Calculated properties

monoclinic Ni1 Se2 (C2/m, no. 12), +2.4% biaxial strain in the (001) plane / DFT (r2SCAN) / longest Ni bond length in the first coordination shell 2.564 Å / lattice strain perpendicular to the (001) planes -2.338 %
trigonal Fe2 In3 (P3̄m1, no. 164) / WC / cell volume per atom 18.7 Å³ per atom
TiHf2VO8 (C222), +1% biaxial strain in the (100) plane / CHGNet 0.3.0 (machine-learned potential) / energy difference ΔE with respect to the unstrained lattice 1.116 meV atom⁻¹ / mean in-plane stress σ∥ (positive = tensile) 1.407 GPa
monoclinic Ag2 Ba2 In1 S2 Se4 Y1 (C2/m, no. 12) / optB88-vdW / mh* (harmonic average over directions) 0.466 mₑ
trigonal Cl6 Mn2 Pb1 (P3̄1m, no. 162), +1% uniaxial strain along [0001] / DFT (PBEsol) / net magnetic moment μ 1.11 μB per atom
Rh7Li (Fm-3m) / MS-PBEl / electronic density of states near the Fermi level (within about 0.2 eV) 1.070 states/eV per atom
rhombohedral La2 Mg1 O6 Sn1 (R3̄, no. 148) / evGW0@r2SCAN / computed band gap 7.07 eV
trigonal Co1 Ge1 Ni3 Si1 (P3m1, no. 156) / MACE-MPA-0 (machine-learned potential) / cell volume per atom 11.3 Å³ per atom